DFT results

[DFT (r2SCAN)] CaAcOsO6 (P312): density of states within about 0.4 eV of the Fermi level = 0.407 states/eV per atom, spin polarisation near the Fermi level = 80.87 %, largest spin moment on one atom = 0.536 μB
[BEEF-vdW] CdHgZnS3 (100) (P21), 12.0 Å thick film (remark: doubtful: it includes the strain energy of another functional's geometry): surface energy = 0.32 J/m²
[GW (G₀W₀@r²SCAN)] CaGe2O5 (P-1), substitutional Rh on the Ge site (site 1 of 3), substitution level 1/8: computed widest gap near the Fermi level = 2.350 eV, computed gap between filled and empty levels = 2.350 eV
[PET-OMat-S (machine-learned potential)] Mg2TeO5 (C2/c), neutral Te vacancy, 48-atom simulation cell, with respect to the elemental phases: formation energy = 12.41 eV
[vdW-DF3-opt2] Nb5Ru (P4/mmm), neutral Ru vacancy, 24 atoms per supercell: density of states within about 0.4 eV of the Fermi level = 0.991 states/eV per atom
[optPBE-vdW] CsAgF3 (Cmmm): density of states within about 0.4 eV of the Fermi level = 0.272 states/eV per atom
[DFT (r2SCAN)] CaRuRhC2 (100) (I-4m2), 7.4 Å thick film: density of states within about 0.2 eV of the Fermi level = 0.289 states/eV per atom
[hybrid DFT (HSE06)] Ir2CoAl (P3m1), (11-20) surface, 6.8 Å film (remark: doubtful: it includes the strain energy of another functional's geometry): surface energy = 2.27 J/m²
[hybrid DFT (HSE06)] Bi3Te4 (Cmmm): computed band gap = 0.00 eV
[hybrid DFT (HSE06)] YTiGe (I4/mmm), (100) surface, 6.0 Å film: magnetic moment = 0.55 μB per atom
[optPBE-vdW] Hf6FeGe2 (P31m), neutral interstitial N, 27-atom simulation cell, with respect to the elemental phases (remark: doubtful: it includes the strain energy of another functional's geometry): formation energy = -2.47 eV
[HSEsol] Zn2SnGeAs4 (I-4): electron effective mass = 0.05 electron masses
[DFT (r2SCAN)] Y4CoNi3Sn2 (Cm): formation energy = -0.53 eV per atom
[HISS] LaPdIn4 (110) (Cmcm), 4.4 Å thick film (remark: doubtful: it includes the strain energy of another functional's geometry): surface energy = 0.95 J/m²
[DFT (r2SCAN)] CdPbS2 (C2/m) (remark: doubtful: the cell and its end members may not have kept one structure): energy of mixing from PbS and CdS in the Fm-3m structure = 24.81 meV/atom
[PET-OMat-S (machine-learned potential)] TaNb3Pt5 (Imm2): volume = 16.6 Å³ per atom